Simulation summary

the 2D heterostructure HfSSe/tungsten disulfide was studied in r2SCAN+rVV10 with HSE06 band edges (remark: this method failed a lab check: barrier for holes), where its valence band offset (bottom layer relative to the top layer) equals 0.340 eV. Within HSE06 + SOC, the junction between AlAs₀.₇₅Sb₀.₂₅ and In₀.₃₁₂₅Al₀.₆₈₇₅As, pseudomorphic on InP(001) is found to have a conduction band offset (second layer relative to the first layer) of 0.068 eV, a valence band offset (first layer relative to the second layer) of 0.141 eV, a calculated E_g(first layer) of 1.500 eV and a calculated E_g(second layer) of 1.709 eV. a zirconium nitride/O-terminated diamond(111) Schottky junction was studied in DFT (r2SCAN), where its energy per unit interface area equals -5.89 J/m². Within r2SCAN+rVV10, Cu₁₅Si₄(100) on LaZn₅(112̄1) is found to have a W_sep of 2.64 J/m², a shortest interatomic distance across the interface of 2.30 Å and a work function difference (film minus the substrate) of 0.96 eV. Within r2SCAN+rVV10, magnesium aluminate (100) on iridium(100) (remark: this method missed its lab check) is found to have a film's out-of-plane static permittivity of 7.97. erbium antimonide (100) on Ag₂SiS₃(001) was studied in r2SCAN+rVV10 (remark: this method failed a lab check: work of separation), where its W_sep equals 0.58 J/m². Within r2SCAN+rVV10, nickel monoaluminide (110) on lanthanum scandate (100) (remark: this method failed a lab check: work of separation) is found to have a W_sep of 1.55 J/m². the corundum-structured alumina(0001)/iridium(111) interface was studied in r2SCAN+rVV10 (remark: this method failed a lab check: a work of adhesion's change between two substrates), where its W_sep equals 1.11 J/m², its metal–substrate work of adhesion W_a (not exceeding 2σ_metal) equals 1.11 J/m² and its contact angle θ equals 128 °. molybdenum trioxide (100) on top of aluminum arsenide (110) was studied in r2SCAN+rVV10 with HSE06 band edges, where its valence band offset (film relative to the substrate) equals -2.83 eV and its conduction band offset (film relative to the substrate) equals -1.61 eV. Within r2SCAN+rVV10 with HSE06 band edges, 1L-GaTe on a zirconium silicon telluride electrode (remark: this method failed a lab check: a barrier's change between two contacts, against spectra) is found to have a barrier height Φ_Bn of 1.315 eV and a barrier height Φ_Bp of 0.808 eV. Within DFT (r2SCAN), a ScRh/AlGaAs₂(001) Schottky junction is found to have an energy per unit interface area of 0.50 J/m². Within r2SCAN+rVV10, I41md NbP(103) on R-3m YOF(0001) (remark: this method failed a lab check: work of separation) is found to have a W_sep of 0.49 J/m². Within HSE06 + SOC, the junction between AlAs₀.₄₃₇₅Sb₀.₅₆₂₅ and In₀.₅₆₂₅Al₀.₄₃₇₅As, pseudomorphic on InP(001) is found to have a conduction band offset (second layer relative to the first layer) of -0.478 eV, a valence band offset (first layer relative to the second layer) of 0.292 eV, a calculated E_g(first layer) of 1.480 eV and a calculated E_g(second layer) of 1.293 eV. Within DFT (r2SCAN), a LaPd₅/3C-SiC(001) Schottky junction is found to have an energy per unit interface area of 0.76 J/m². Within r2SCAN+rVV10, PdS2 on PtTe2 is found to have a binding energy between the layers of 15.97 meV/Å^2, an interface spacing of 3.367 Å and an interface dipole Δ of -0.002 eV. cubic zirconia(111) on potassium trisulfide (110) was studied in r2SCAN+rVV10, where its W_sep equals 0.52 J/m², its shortest interatomic distance across the interface equals 2.72 Å and its interface dipole Δ equals 1.03 eV. bilayer TiSe3 was studied in r2SCAN+rVV10 (remark: this method failed a lab check: work of separation), where its work of separation W_sep equals 0.35 J/m². Within DFT (r2SCAN), a nickel monoboride/gallium nitride (0001) Schottky junction is found to have an energy per unit interface area of 1.45 J/m². Within r2SCAN+rVV10, tantalum(V) nitride (001) on potassium bromate (112̄0) is found to have a W_sep of 1.15 J/m², a shortest interatomic distance across the interface of 1.80 Å and an interface dipole Δ of -0.13 eV. copper indium diselenide (103) on lithium niobite (0001) was studied in r2SCAN+rVV10, where its W_sep equals 0.78 J/m², its shortest interatomic distance across the interface equals 2.60 Å and its interface dipole Δ equals 3.52 eV. Within dielectric-dependent PBE0, the SiGe–a-Al₂O₃ interface (remark: a learned potential made the glass; this method failed its lab check) is found to have a calculated insulator band gap of 7.250 eV. a ZrZn₂/SiGe(001) Schottky junction was studied in DFT (r2SCAN), where its energy per unit interface area equals 0.23 J/m². the beryllium oxide (101̄0)/chromium(110) interface was studied in r2SCAN+rVV10 (remark: this method failed a lab check: a work of adhesion's change between two substrates), where its W_sep equals 1.38 J/m², its metal–substrate work of adhesion W_a (not exceeding 2σ_metal) equals 1.38 J/m² and its contact angle θ equals 124 °. Within r2SCAN with HSE06 band edges, a Ca₂In/Cd₂SeTe(001) Schottky junction (remark: this method failed its lab check) is found to have a barrier height Φ_Bn of -0.29 eV and a barrier height Φ_Bp of 1.38 eV. Within r2SCAN+rVV10, Au(111) on HfO2(111) (baddeleyite structure) (remark: this method failed a lab check: a work of adhesion's change between two substrates) is found to have a W_sep of 0.69 J/m², a metal–substrate work of adhesion W_a (not exceeding 2σ_metal) of 0.69 J/m² and a contact angle θ of 116 °. Within r2SCAN+rVV10, the BiS₂ homobilayer is found to have a work of separation W_sep of 0.373 J/m², an in-plane interlayer spring constant per unit area (k_∥) of 19.8 GPa/nm and an interlayer gap between outermost atomic planes of 1.800 Å. Zr₅Te₆(101̄1) on platinum diarsenide (100) was studied in r2SCAN+rVV10 (remark: this method failed a lab check: work of separation), where its W_sep equals 1.11 J/m². Within r2SCAN with HSE06 band edges, a VPd₃/H-terminated diamond(110) Schottky junction (remark: this method failed its lab check) is found to have a barrier height Φ_Bn of 4.84 eV and a barrier height Φ_Bp of 0.45 eV. Within r2SCAN+rVV10 with HSE06 band edges, a pentatantalum trisilicide (110)/Ba₂NF(0001) Schottky contact (remark: this method failed a lab check: a barrier's change between two metals on one substrate) is found to have a barrier height Φ_Bn of 0.96 eV and a barrier height Φ_Bp of 0.88 eV. a Ba₂Nb₅O₉(001)/indium phosphate (112) Schottky contact was studied in r2SCAN+rVV10 with HSE06 band edges (remark: this method failed a lab check: a barrier's change between two metals on one substrate), where its barrier height Φ_Bn equals 0.16 eV and its barrier height Φ_Bp equals 4.36 eV. Within r2SCAN+rVV10, cubic boron nitride (110) on ruthenium dioxide (100) (remark: an idealized interface; this method failed its lab check) is found to have a relaxed-ion inverse interface capacitance of -1.5 m²/F and a relaxed-ion EOT penalty of -0.5 Å. the tetragonal zirconia-structured zirconia(001)/nickel monoaluminide (110) interface was studied in r2SCAN+rVV10 with HSE06 band edges, where its barrier height Φ_Bn equals 1.03 eV.